PET-OMat-S (machine-learned potential) run on TaVMoRu [F-43m] finished: bulk modulus B0 = 229 GPa
GGA-PBEsol run on Ba2Zn4AlGaIn2 [Amm2] finished: bulk modulus B0 = 51 GPa
r²SCAN run on Sr2OTe [P4/nmm] finished: bulk modulus B0 = 47 GPa
PET-MAD-S 1.6 (machine-learned potential) run on Sc4Zn3Si [R-3m] finished: bulk modulus B0 = 79 GPa
GGA-PBEsol run on CdCuZn2 [P4/mmm] finished: bulk modulus B0 = 96 GPa
r²SCAN run on Y2SeS [R3m] finished: bulk modulus B0 = 88 GPa
MACE-MPA-0 (machine-learned potential) run on AlCdInO4 [R3m] finished: bulk modulus B0 = 144 GPa
GGA-PBEsol run on LaGaSe2 [P21/m] finished: bulk modulus B0 = 62 GPa